Computed values

With HSE06 hybrid DFT, we obtain for GaRh5S8 (F-43m, No. 216) a max. abs. magnetic moment per Rh atom (within atomic spheres) of 1.04 μ_B.
With HSE06 hybrid DFT, we obtain for Tl2NiVF6 (Fm-3m, No. 225) a max. abs. magnetic moment per V atom (within atomic spheres) of 2.31 μ_B and a max. abs. magnetic moment per Ni atom (within atomic spheres) of 1.77 μ_B.
Calculations on Mg10FeO11 (P-1) with HSE06 hybrid DFT yield a max. abs. magnetic moment per Fe atom (within atomic spheres) of 3.45 μ_B.
With HSE06 hybrid DFT, we obtain for BiCrTeO6 (P-31c, No. 163) a max. abs. magnetic moment per Cr atom (within atomic spheres) of 2.45 μ_B.
With HSE06 hybrid DFT, we obtain for MgCo4O8 (C2/m, No. 12) a max. abs. magnetic moment per Co atom (within atomic spheres) of 1.00 μ_B.
Calculations on BaCo3O6 (C2/m, No. 12) with HSE06 hybrid DFT yield a max. abs. magnetic moment per Co atom (within atomic spheres) of 1.04 μ_B.
With HSE06 hybrid DFT, we obtain for double perovskite Ba2CdReO6 a max. abs. magnetic moment per Re atom (within atomic spheres) of 0.45 μ_B.
With HSE06 hybrid DFT, we obtain for RbFeF4 (P4/mmm) a max. abs. magnetic moment per Fe atom (within atomic spheres) of 4.07 μ_B and a max. abs. magnetic moment per F atom (within atomic spheres) of 0.11 μ_B.
Calculations on Bi3SiO7 (P6_3, No. 173) with HSE06 hybrid DFT yield a max. abs. magnetic moment per O atom (within atomic spheres) of 0.16 μ_B.
With HSE06 hybrid DFT, we obtain for CaNiCoF6 (P4_2nm, No. 102) a max. abs. magnetic moment per Co atom (within atomic spheres) of 2.66 μ_B and a max. abs. magnetic moment per Ni atom (within atomic spheres) of 1.76 μ_B.
Calculations on NbS2 (Cmcm) with HSE06 hybrid DFT yield a max. abs. magnetic moment per Nb atom (within atomic spheres) of 0.49 μ_B.
With HSE06 hybrid DFT, we obtain for RaCuO2 (Cmcm, No. 63) a max. abs. magnetic moment per Cu atom (within atomic spheres) of 0.64 μ_B.